Q: What does rev-vdW-DF2 give for the band of the O-H stretch of weakly hydrogen-bonded OH bonded to two Al (2 modes per cell) at the reacting site after the step O-H* + SiCl4 → O-SiCl3* + HCl on hydroxylated (0001) surface of α-Al$_{2}$O$_{3}$ at a bridging OH coverage of 15.3 nm⁻² (A$_{cell}$ = 1.4 nm²) (remark: such values missed their lab check in r2SCAN+rVV10; the product may have lower forms)?
A: The harmonic vibrational frequency (intensity-weighted average) is 3670 cm-1.

Q: What does HSE06 at r2SCAN's lattice give for interstitial F next to interstitial O in diamond cubic Si (Fd-3m) (charge +1, C1 but nearly Cs symmetry, local vibrational mode: the 3rd highest of 3, mainly a stretch of Si-F)?
A: The vibrational wavenumber in the harmonic approximation using a cell with 64 sites and a single k point is 605 cm-1.

Task: estimate the r2SCAN+rVV10 result for a gain peak (mostly the O-H stretch of hydrogen-bonded OH bonded to Mo) in the infrared difference spectrum (after less before, reacting groups only, field normal to the surface, 20 cm-1 line width) of the step O-MoCl4* + H2O → O-MoCl3(OH)* + HCl (earlier: MoCl5 binds at O-H and loses Cl as HCl) on hydroxylated (101) face of α-cristobalite SiO$_{2}$ with 4.9 OH nm⁻² present as single silanols (A$_{cell}$ = 1.6 nm²) (remark: such values missed their lab check in r2SCAN+rVV10; the product may have lower forms).
Answer: wave number (harmonic) 3055 cm-1

Task: estimate the HSE06 at r2SCAN's lattice result for a P$_{\mathrm{Si}}$-Ti$_{\mathrm{Si}}$ pair in β-Si$_{3}$N$_{4}$ (charge 0, C1 symmetry, local vibrational mode: the only one, mainly a stretch of N-P) (remark: may lie within the host's longitudinal optical band).
Answer: wave number within the harmonic approximation 1171 cm-1

Task: estimate the DFT-PBEsol result for the band of the antisymmetric Mo-C stretch of C bonded to Mo and O (mixed with the skeletal bend at Mo bonded to five C and O; skeletal bend at C bonded to Mo and O; the lower in wavenumber of 2 such; one mode per cell) at the reacting site after the step Mo(CO)6 → Mo(CO)5* + CO on hydroxylated ($\bar{1}$11) surface of monoclinic HfO$_{2}$ with 2.3 terminal OH/nm² and 2.3 bridging OH/nm² (A$_{cell}$ = 1.3 nm²) (remark: such values missed their lab check in r2SCAN+rVV10; the product may have lower forms).
Answer: wave number (harmonic) 380 cm-1

Q: What does PBEsol at r2SCAN's lattice give for a C$_{\mathrm{Si}}$ center in 3C-SiC (F$\bar{4}$3m) (3C polytype, charge 0, Td symmetry, local vibrational mode: the highest of 2, mostly of atoms other than the defect's C, in a phonon gap) (remark: its lab check passed, but had no case like this)?
A: The wave number within the harmonic approximation is 716 cm-1.